Relaxed structures from a DFT study of the reaction O-H* + GaMe2(OiPr) → O-GaMe(OiPr)* + CH4 (first ligand exchange) on hydroxylated β-Ga2O3(010), with 5.8 terminal OH and 5.8 bridging OH per nm²

They can include metastable forms and reference structures, such as a clean host or a free molecule. Learned potentials proposed many of the starting structures, and made any amorphous part.

A slab (C4Ga49H41O89), relaxed in r2SCAN+rVV10 with the first 64 atoms held:
183
Lattice="11.595 0 0 -2.9132 11.8541 0 0 0 27.5" pbc="T T F"
H 0.086 2.013 6
H 5.876 2.017 6.003
H 3.481 5.823 6.08
H 9.279 5.826 6.08
H 0.776 6.104 6.14
H 6.575 6.106 6.142
H 3.143 9.469 6.338
H 8.938 9.467 6.337
O 2.661 6.245 6.365
O 8.458 6.245 6.366
O -0.102 5.953 6.536
O 5.697 5.956 6.537
O 2.764 10.25 6.752
O 8.56 10.249 6.751
O -0.211 1.915 6.909
O 5.583 1.913 6.912
H -0.789 7.461 7.334
H 5.008 7.463 7.335
H 4.661 0.448 7.402
H 10.461 0.448 7.402
H -1.98 11.414 7.382
H 3.818 11.414 7.382
H 4.384 3.201 7.571
H 10.173 3.206 7.567
Ga 0.117 4.928 8.009
Ga 5.914 4.929 8.009
Ga 2.827 6.977 7.999
Ga 8.624 6.977 8
O 1.466 0.061 8.066
O 7.263 0.061 8.067
O -1.32 7.886 8.054
O 4.477 7.888 8.054
O 1.3 11.826 8.139
O 7.098 11.827 8.137
O 1.547 3.789 8.156
O 7.344 3.789 8.156
O 4.306 3.982 8.152
O 10.102 3.982 8.155
O 1.374 8.075 8.207
O 7.172 8.075 8.207
Ga 1.709 9.922 8.244
Ga 7.506 9.922 8.243
Ga 1.116 1.959 8.26
Ga 6.912 1.959 8.261
Ga 2.921 4.041 9.534
Ga 8.717 4.042 9.535
Ga 4.236 1.048 9.645
Ga 10.034 1.049 9.644
O 2.686 2.036 9.598
O 8.483 2.036 9.598
O 0.06 5.902 9.586
O 5.857 5.903 9.587
O 2.857 5.961 9.554
O 8.654 5.961 9.555
Ga -0.029 7.827 9.558
Ga 5.768 7.827 9.558
O 0.17 9.835 9.603
O 5.967 9.835 9.604
Ga -1.381 10.825 9.586
Ga 4.416 10.825 9.586
O 2.834 9.941 9.747
O 8.632 9.941 9.747
O 0.026 1.931 9.768
O 5.823 1.93 9.769
O 4.142 3.986 11.049
O -1.282 7.879 11.046
O 7.335 3.85 11.141
O 1.535 3.856 11.127
O 9.935 3.973 11.072
Ga -0.052 4.835 11.07
Ga 5.761 4.841 11.076
Ga 2.903 6.996 11.077
Ga 8.699 7.011 11.061
O 4.505 7.882 11.052
O 1.336 8.008 11.14
O 7.127 8.011 11.129
O 4.277 0.049 11.192
O 10.071 0.047 11.183
Ga 1.328 1.87 11.219
Ga 7.123 1.879 11.22
Ga 1.556 9.993 11.212
Ga 7.346 9.989 11.205
O -1.4 11.815 11.154
O 4.397 11.819 11.153
Ga 2.951 4.052 12.549
O 2.76 2.057 12.649
Ga 8.772 4.048 12.618
O 0.043 5.881 12.584
O 5.831 5.895 12.585
O 2.831 5.979 12.611
O 8.615 5.964 12.569
Ga -0.09 7.803 12.56
Ga 5.677 7.811 12.57
O 5.897 9.794 12.633
Ga 4.346 1.075 12.732
Ga 10.145 1.075 12.715
O 0.155 1.946 12.733
O 5.967 1.922 12.745
O 8.566 2.063 12.662
O 0.11 9.798 12.65
O 2.723 9.923 12.74
O 8.52 9.94 12.727
Ga -1.463 10.807 12.703
Ga 4.33 10.808 12.701
O 4.238 3.984 13.981
O -1.365 7.85 14.013
O 9.97 4.071 14.125
Ga -0.001 4.853 14.098
Ga 5.83 4.865 14.105
Ga 8.657 6.952 14.099
O 4.459 7.844 14.12
O 7.112 7.954 14.098
O 10.076 0.041 14.229
Ga 7.233 1.882 14.242
O 1.576 3.887 14.168
O 7.396 3.917 14.193
Ga 2.872 6.978 14.164
O 1.283 7.938 14.182
Ga 1.459 9.963 14.222
Ga 7.261 9.987 14.203
O -1.435 11.829 14.249
O 4.286 0.041 14.259
Ga 1.387 1.893 14.255
O 4.369 11.808 14.253
Ga 3.183 3.972 15.487
Ga 5.798 7.798 15.504
Ga -0.275 7.877 15.528
O 5.864 9.698 15.541
O 5.845 1.985 15.617
O 2.778 2.142 15.62
O 8.574 2.142 15.625
O 0.162 5.948 15.643
O 5.652 5.878 15.605
O 0.063 9.72 15.582
O 0.02 1.962 15.663
Ga 8.778 4.045 15.731
O 2.745 5.864 15.697
O 8.618 5.999 15.677
O 2.756 9.832 15.718
O 8.559 9.894 15.715
Ga 4.24 1.046 15.82
Ga 10.003 1.027 15.796
Ga -1.393 10.815 15.798
Ga 4.401 10.753 15.779
H 1.776 5.904 15.906
H -0.141 2.812 16.128
H -0.382 5.433 16.315
H 6.128 2.522 16.372
H 9.121 6.507 16.371
H 8.016 10.291 16.437
H 2.232 10.2 16.459
O 10.4 4.106 16.787
O 4.345 3.961 16.99
O -1.29 7.555 17.045
O 4.461 0.062 17.319
O 7.346 4.215 17.315
O 6.343 7.505 17.268
O 7.291 11.828 17.259
Ga 5.809 5.417 17.401
H -1.668 8.348 17.436
O -1.23 11.526 17.443
O 4.488 11.454 17.438
H 6.416 11.663 17.649
H 0.876 0.129 17.706
H 10.277 4.052 17.737
H 0.666 11.732 17.69
H 3.605 11.719 17.734
H 3.949 3.595 17.787
H 6.226 8.215 17.904
H 7.823 1.733 18.205
H 9.392 2.493 18.403
C 7.68 3.839 18.682
C 8.364 2.49 18.77
H 9.412 5.16 18.902
H 4.116 6.296 19.02
H 6.723 3.728 19.206
C 5.032 5.722 19.175
H 7.889 5.896 19.332
C 8.447 4.959 19.371
H 4.765 4.798 19.691
H 8.397 2.179 19.817
H 5.686 6.302 19.824
H 8.621 4.708 20.419

A slab (C4Ga49H41O89), relaxed in r2SCAN+rVV10 with the first 64 atoms held:
183
Lattice="11.595 0 0 -2.9132 11.8541 0 0 0 27.5" pbc="T T F"
H 0.086 2.013 6
H 5.876 2.017 6.003
H 3.481 5.823 6.08
H 9.279 5.826 6.08
H 0.776 6.104 6.14
H 6.575 6.106 6.142
H 3.143 9.469 6.338
H 8.938 9.467 6.337
O 2.661 6.245 6.365
O 8.458 6.245 6.366
O -0.102 5.953 6.536
O 5.697 5.956 6.537
O 2.764 10.25 6.752
O 8.56 10.249 6.751
O -0.211 1.915 6.909
O 5.583 1.913 6.912
H -0.789 7.461 7.334
H 5.008 7.463 7.335
H 4.661 0.448 7.402
H 10.461 0.448 7.402
H -1.98 11.414 7.382
H 3.818 11.414 7.382
H 4.384 3.201 7.571
H 10.173 3.206 7.567
Ga 0.117 4.928 8.009
Ga 5.914 4.929 8.009
Ga 2.827 6.977 7.999
Ga 8.624 6.977 8
O 1.466 0.061 8.066
O 7.263 0.061 8.067
O -1.32 7.886 8.054
O 4.477 7.888 8.054
O 1.3 11.826 8.139
O 7.098 11.827 8.137
O 1.547 3.789 8.156
O 7.344 3.789 8.156
O 4.306 3.982 8.152
O 10.102 3.982 8.155
O 1.374 8.075 8.207
O 7.172 8.075 8.207
Ga 1.709 9.922 8.244
Ga 7.506 9.922 8.243
Ga 1.116 1.959 8.26
Ga 6.912 1.959 8.261
Ga 2.921 4.041 9.534
Ga 8.717 4.042 9.535
Ga 4.236 1.048 9.645
Ga 10.034 1.049 9.644
O 2.686 2.036 9.598
O 8.483 2.036 9.598
O 0.06 5.902 9.586
O 5.857 5.903 9.587
O 2.857 5.961 9.554
O 8.654 5.961 9.555
Ga -0.029 7.827 9.558
Ga 5.768 7.827 9.558
O 0.17 9.835 9.603
O 5.967 9.835 9.604
Ga -1.381 10.825 9.586
Ga 4.416 10.825 9.586
O 2.834 9.941 9.747
O 8.632 9.941 9.747
O 0.026 1.931 9.768
O 5.823 1.93 9.769
O -1.289 7.873 11.042
O 4.506 7.888 11.043
O 7.343 3.849 11.132
O 1.535 3.855 11.132
O 4.141 3.98 11.053
O 9.944 3.985 11.074
Ga 5.761 4.828 11.062
Ga -0.041 4.852 11.088
Ga 2.906 7.002 11.072
Ga 8.696 6.996 11.075
O 1.333 8.006 11.139
O 7.129 8.011 11.134
O -1.406 11.82 11.149
O 4.273 0.048 11.188
O 10.077 0.046 11.183
Ga 1.325 1.876 11.213
Ga 7.129 1.878 11.222
Ga 1.555 9.993 11.212
Ga 7.345 9.989 11.204
O 4.401 11.82 11.153
O 2.764 2.059 12.644
Ga 8.789 4.046 12.607
Ga 2.959 4.054 12.566
O 0.022 5.881 12.617
O 5.833 5.898 12.557
O 2.805 5.97 12.595
O 8.624 5.97 12.602
Ga -0.108 7.807 12.555
Ga 5.682 7.814 12.564
O 0.112 9.799 12.638
O 5.889 9.805 12.642
Ga 4.348 1.068 12.73
Ga 10.147 1.062 12.722
O 5.971 1.908 12.743
O 0.153 1.953 12.742
O 8.576 2.057 12.66
O 2.724 9.939 12.741
O 8.511 9.932 12.726
Ga -1.468 10.791 12.683
Ga 4.327 10.823 12.707
O 4.246 4.002 14.006
O 4.416 7.812 14.042
O -1.381 7.909 14.016
O 7.38 3.885 14.116
Ga 5.831 4.877 14.068
Ga 8.631 7.005 14.126
O 7.059 7.971 14.133
O 10.088 0.032 14.244
Ga 1.42 1.899 14.213
O 1.612 3.918 14.18
O 10.002 4.015 14.155
Ga 0.017 4.858 14.153
Ga 2.819 6.944 14.151
O 1.282 7.963 14.158
Ga 1.47 9.976 14.226
Ga 7.244 9.961 14.209
O -1.425 11.816 14.219
O 4.283 0.037 14.253
Ga 7.215 1.882 14.26
O 4.378 11.822 14.27
Ga 5.552 7.837 15.532
Ga -0.224 7.856 15.481
O 2.766 2.123 15.59
O 8.626 2.155 15.628
Ga 3.18 3.982 15.553
Ga 8.706 4.062 15.6
O 5.923 5.93 15.58
O 0.134 5.987 15.626
O 8.755 6.012 15.639
O 0.063 9.711 15.598
O 5.863 9.694 15.587
O 0.097 1.977 15.714
O 5.83 1.977 15.657
O 2.89 5.905 15.702
O 8.557 9.848 15.72
O 2.758 9.894 15.744
Ga 4.22 1.039 15.821
Ga 10.054 1.051 15.795
Ga -1.406 10.795 15.755
Ga 4.415 10.793 15.814
H 5.73 2.786 16.199
H 6.43 5.456 16.29
H 0.664 1.678 16.448
H -0.343 5.543 16.398
H 3.463 6.391 16.36
H 8.011 10.262 16.428
H 2.219 10.31 16.46
O 4.289 3.803 17.017
O 7.491 4.365 17.032
O 4.559 7.515 17.068
O -1.123 7.702 17.172
O -1.392 11.685 17.336
O 1.501 11.827 17.269
O 7.344 11.845 17.26
H 4.579 4.642 17.389
O 10.263 4.858 17.399
Ga 9.071 6.321 17.439
H 4.191 8.304 17.476
O 4.582 11.521 17.452
H 0.953 3.485 17.612
H 7.31 3.59 17.572
H -1.274 8.54 17.619
H 6.681 0.102 17.732
H -2.289 11.713 17.705
H 0.642 11.717 17.705
H 6.464 11.698 17.653
H 1.236 5.167 18.096
H 10.342 2.319 18.36
C 0.773 4.224 18.397
H 6.934 7.193 18.455
C -0.719 4.396 18.62
C 7.922 6.955 18.857
C 10.201 3.123 19.087
H 9.13 3.28 19.225
H 1.267 3.874 19.305
H 8.326 7.843 19.344
H -0.865 5.173 19.385
H 7.794 6.17 19.602
H 10.624 2.789 20.037

A slab (C4Ga49H41O89), relaxed in r2SCAN+rVV10 with the first 64 atoms held:
183
Lattice="11.595 0 0 -2.9132 11.8541 0 0 0 27.5" pbc="T T F"
H 0.086 2.013 6
H 5.876 2.017 6.003
H 3.481 5.823 6.08
H 9.279 5.826 6.08
H 0.776 6.104 6.14
H 6.575 6.106 6.142
H 3.143 9.469 6.338
H 8.938 9.467 6.337
O 2.661 6.245 6.366
O 8.458 6.245 6.366
O -0.102 5.953 6.536
O 5.697 5.956 6.538
O 2.764 10.25 6.752
O 8.56 10.249 6.75
O -0.211 1.915 6.909
O 5.583 1.913 6.912
H -0.789 7.461 7.334
H 5.008 7.463 7.335
H 4.661 0.448 7.402
H 10.461 0.448 7.402
H -1.98 11.414 7.382
H 3.818 11.414 7.382
H 4.384 3.201 7.571
H 10.173 3.206 7.567
Ga 0.117 4.928 8.009
Ga 5.914 4.929 8.009
Ga 2.827 6.977 7.999
Ga 8.624 6.977 8
O 1.466 0.061 8.066
O 7.262 0.062 8.067
O -1.32 7.886 8.054
O 4.476 7.888 8.054
O 1.3 11.826 8.138
O 7.098 11.827 8.137
O 1.547 3.789 8.156
O 7.344 3.789 8.156
O 4.306 3.982 8.152
O 10.102 3.982 8.155
O 1.374 8.075 8.206
O 7.172 8.075 8.206
Ga 1.709 9.922 8.244
Ga 7.506 9.922 8.244
Ga 1.116 1.959 8.26
Ga 6.912 1.959 8.261
Ga 2.921 4.041 9.534
Ga 8.717 4.042 9.535
Ga 4.236 1.048 9.644
Ga 10.034 1.049 9.644
O 2.686 2.036 9.598
O 8.483 2.036 9.598
O 0.06 5.902 9.586
O 5.857 5.903 9.587
O 2.857 5.961 9.554
O 8.654 5.961 9.554
Ga -0.03 7.827 9.558
Ga 5.768 7.827 9.558
O 0.17 9.834 9.603
O 5.967 9.835 9.604
Ga -1.381 10.825 9.586
Ga 4.416 10.825 9.586
O 2.834 9.941 9.747
O 8.632 9.941 9.747
O 0.026 1.931 9.768
O 5.823 1.93 9.769
O -1.281 7.88 11.045
O 1.536 3.857 11.128
O 7.335 3.851 11.135
O 4.142 3.989 11.051
O 9.937 3.973 11.069
Ga -0.051 4.837 11.071
Ga 5.761 4.843 11.079
Ga 2.904 6.997 11.077
Ga 8.699 7.014 11.059
O 4.506 7.882 11.054
O 1.335 8.008 11.141
O 7.127 8.012 11.129
O 4.276 0.046 11.19
O 10.072 0.046 11.183
Ga 1.328 1.871 11.219
Ga 7.124 1.877 11.216
Ga 1.556 9.992 11.213
Ga 7.346 9.989 11.206
O -1.399 11.815 11.155
O 4.396 11.816 11.153
O 2.761 2.06 12.649
Ga 8.767 4.049 12.608
Ga 2.95 4.056 12.551
O 0.044 5.883 12.586
O 5.831 5.897 12.588
O 2.831 5.984 12.613
O 8.617 5.966 12.565
Ga -0.091 7.804 12.561
Ga 5.676 7.812 12.575
O 5.897 9.794 12.636
Ga 4.345 1.075 12.728
Ga 10.145 1.074 12.716
O 0.155 1.946 12.733
O 5.966 1.921 12.735
O 8.565 2.061 12.656
O 0.11 9.797 12.653
O 2.722 9.918 12.743
O 8.52 9.941 12.73
Ga -1.462 10.809 12.705
Ga 4.328 10.806 12.701
O 4.233 3.994 13.987
O -1.364 7.849 14.014
O 9.97 4.068 14.115
Ga -0.002 4.853 14.099
Ga 5.827 4.871 14.113
Ga 8.657 6.953 14.096
O 4.467 7.837 14.132
O 7.114 7.955 14.097
O 10.077 0.042 14.232
Ga 7.23 1.878 14.231
O 1.575 3.89 14.166
O 7.393 3.918 14.169
Ga 2.874 6.98 14.168
O 1.283 7.938 14.193
Ga 1.461 9.963 14.228
Ga 7.26 9.989 14.206
O 4.284 0.04 14.254
Ga 1.387 1.898 14.255
O -1.433 11.834 14.25
O 4.366 11.807 14.251
Ga 3.178 3.981 15.495
Ga 5.814 7.791 15.516
Ga -0.278 7.877 15.532
O 5.866 9.696 15.546
O 5.832 2.002 15.59
O 8.57 2.137 15.611
O 2.777 2.15 15.624
O 5.649 5.868 15.627
O 0.062 9.721 15.586
O 0.019 1.973 15.658
Ga 8.767 4.042 15.697
O 0.147 5.937 15.652
O 2.734 5.868 15.699
O 8.609 5.994 15.67
O 2.759 9.85 15.729
O 8.56 9.902 15.72
Ga 10.005 1.033 15.797
Ga 4.238 1.05 15.808
Ga -1.392 10.822 15.801
Ga 4.41 10.761 15.786
H 1.767 5.906 15.911
H -0.135 2.811 16.145
H 6.102 2.6 16.305
H -0.403 5.427 16.322
H 9.112 6.501 16.366
H 8.017 10.293 16.443
H 2.234 10.224 16.467
O 10.352 4.091 16.811
O 4.318 3.991 17.014
O -1.304 7.554 17.04
O 7.291 4.121 17.223
O 6.438 7.504 17.248
O 10.208 0.007 17.275
O 4.466 0.078 17.315
Ga 5.827 5.386 17.421
H -1.698 8.345 17.42
O -1.226 11.544 17.44
O 4.533 11.494 17.43
H 0.879 0.147 17.703
H 0.67 11.749 17.687
H 6.413 11.695 17.653
H 3.661 11.766 17.744
H 3.983 3.5 17.771
H 10.208 4.069 17.76
H 6.342 8.222 17.88
H 8.494 2.695 18.045
H 6.146 1.919 18.285
C 7.734 3.397 18.403
H 9.019 5.072 18.948
C 6.621 2.569 19.019
H 4.232 6.491 18.981
C 5.092 5.844 19.175
C 8.343 4.353 19.42
H 5.86 3.202 19.479
H 4.743 4.987 19.75
H 7.035 1.928 19.8
H 5.806 6.408 19.775
H 7.565 4.928 19.924
H 8.894 3.799 20.183

A slab (C4Ga49H41O89), relaxed in r2SCAN+rVV10 with the first 64 atoms held:
183
Lattice="11.595 0 0 -2.9132 11.8541 0 0 0 27.5" pbc="T T F"
H 0.086 2.013 6
H 5.876 2.017 6.003
H 3.481 5.823 6.08
H 9.279 5.826 6.08
H 0.776 6.104 6.14
H 6.575 6.106 6.142
H 3.143 9.469 6.338
H 8.938 9.467 6.337
O 2.661 6.245 6.366
O 8.458 6.245 6.366
O -0.102 5.953 6.536
O 5.697 5.956 6.538
O 2.764 10.25 6.752
O 8.56 10.249 6.75
O -0.211 1.915 6.909
O 5.583 1.913 6.912
H -0.789 7.461 7.334
H 5.008 7.463 7.335
H 4.661 0.448 7.402
H 10.461 0.448 7.402
H -1.98 11.414 7.382
H 3.818 11.414 7.382
H 4.384 3.201 7.571
H 10.173 3.206 7.567
Ga 0.117 4.928 8.009
Ga 5.914 4.929 8.009
Ga 2.827 6.977 7.999
Ga 8.624 6.977 8
O 1.466 0.061 8.066
O 7.262 0.062 8.067
O -1.32 7.886 8.054
O 4.476 7.888 8.054
O 1.3 11.826 8.138
O 7.098 11.827 8.137
O 1.547 3.789 8.156
O 7.344 3.789 8.156
O 4.306 3.982 8.152
O 10.102 3.982 8.155
O 1.374 8.075 8.206
O 7.172 8.075 8.206
Ga 1.709 9.922 8.244
Ga 7.506 9.922 8.244
Ga 1.116 1.959 8.26
Ga 6.912 1.959 8.261
Ga 2.921 4.041 9.534
Ga 8.717 4.042 9.535
Ga 4.236 1.048 9.644
Ga 10.034 1.049 9.644
O 2.686 2.036 9.598
O 8.483 2.036 9.598
O 0.06 5.902 9.586
O 5.857 5.903 9.587
O 2.857 5.961 9.554
O 8.654 5.961 9.554
Ga -0.03 7.827 9.558
Ga 5.768 7.827 9.558
O 0.17 9.834 9.603
O 5.967 9.835 9.604
Ga -1.381 10.825 9.586
Ga 4.416 10.825 9.586
O 2.834 9.941 9.747
O 8.632 9.941 9.747
O 0.026 1.931 9.768
O 5.823 1.93 9.769
O -1.289 7.865 11.046
O 4.508 7.886 11.042
O 1.537 3.86 11.131
O 7.345 3.85 11.134
O 4.145 3.981 11.051
O 9.951 3.988 11.064
Ga 5.765 4.829 11.063
Ga -0.036 4.863 11.098
Ga 2.903 7.008 11.069
Ga 8.698 6.984 11.091
O 1.328 8.006 11.137
O 7.132 8.004 11.137
O -1.407 11.825 11.148
O 4.269 0.05 11.186
O 10.076 0.042 11.181
Ga 1.321 1.88 11.214
Ga 7.132 1.873 11.214
Ga 1.546 9.991 11.208
Ga 7.35 9.983 11.206
O 4.402 11.814 11.153
O 8.573 2.057 12.642
Ga 8.803 4.04 12.59
Ga 2.96 4.064 12.557
O 0.021 5.885 12.632
O 5.841 5.897 12.562
O 2.809 5.976 12.593
O 8.624 5.957 12.623
Ga -0.118 7.812 12.569
Ga 5.684 7.81 12.563
O 0.102 9.808 12.629
O 5.899 9.79 12.644
Ga 4.341 1.076 12.72
Ga 10.145 1.059 12.719
O 5.967 1.911 12.731
O 0.15 1.953 12.738
O 2.762 2.074 12.653
O 2.714 9.937 12.733
O 8.514 9.93 12.729
Ga -1.472 10.804 12.688
Ga 4.329 10.796 12.696
O 4.259 4.006 14.001
O 4.407 7.831 14.029
O -1.398 7.91 14.017
O 7.368 3.874 14.144
O 10.031 3.975 14.124
Ga 5.839 4.896 14.081
Ga 2.803 6.972 14.14
O 10.098 0.017 14.232
O 4.278 0.052 14.246
Ga 1.402 1.92 14.221
Ga 7.207 1.85 14.231
O 1.605 3.93 14.18
Ga 0.01 4.892 14.191
Ga 8.644 6.96 14.183
O 7.066 7.936 14.166
O 1.264 7.979 14.151
Ga 7.257 9.942 14.216
Ga 1.459 9.982 14.217
O -1.427 11.846 14.216
O 4.37 11.797 14.251
Ga 3.166 4.004 15.511
Ga 8.724 4.011 15.538
Ga 5.541 7.839 15.528
Ga -0.268 7.884 15.509
O 5.838 1.957 15.649
O 8.617 2.103 15.55
O 2.76 2.158 15.626
O 5.955 5.932 15.615
O 0.062 9.747 15.567
O 5.864 9.692 15.585
O 0.072 2.011 15.716
O 2.87 5.907 15.678
O 8.833 5.923 15.661
O 0.128 6.017 15.655
O 2.753 9.897 15.735
O 8.561 9.879 15.725
Ga 4.212 1.046 15.81
Ga 10.055 1.029 15.784
Ga -1.403 10.826 15.753
Ga 4.413 10.789 15.806
H 5.781 2.75 16.213
H 5.511 5.457 16.353
H 3.418 6.398 16.357
H 8.011 10.307 16.425
H 0.631 1.767 16.474
H -0.232 5.64 16.55
H 2.214 10.296 16.455
O 4.487 4.026 16.861
O 4.497 7.507 17.028
O -1.214 7.813 17.133
O 7.347 11.818 17.244
O 4.407 0.021 17.287
O 8.288 4.238 17.35
O -1.376 11.725 17.328
H -1.565 8.662 17.414
O 4.568 11.526 17.442
Ga 9.079 6.158 17.531
H 4.145 8.289 17.461
H 6.648 0.067 17.729
H -2.265 11.738 17.716
H 0.627 11.731 17.697
H 6.474 11.686 17.655
H 7.669 2.339 17.781
H 4.179 3.957 17.768
O -0.866 5.302 17.866
H 10.139 2.525 18.25
C 8.079 3.198 18.321
H 7.751 8.176 18.326
H -0.332 5.871 18.43
H 6.825 6.692 18.576
C 7.818 7.134 18.648
H 6.164 4.042 18.838
C 9.375 2.775 18.988
C 7.066 3.69 19.339
H 9.201 1.894 19.61
H 9.775 3.579 19.608
H 8.123 7.128 19.696
H 7.476 4.515 19.925
H 6.798 2.884 20.025
